Simulation summary

When ScMoO₂ in No. 11 (treated as non-magnetic) is calculated with r2SCAN, the volume is 13.4 Å3/atom.
When Cs₂Se₂O₇ in No. 4 is calculated with r2SCAN, the calculated density is 4.07 g/cm3, the E_compound − E_competing phases is -24 meV per atom and the cohesive energy (E_coh) is 3.60 eV per atom.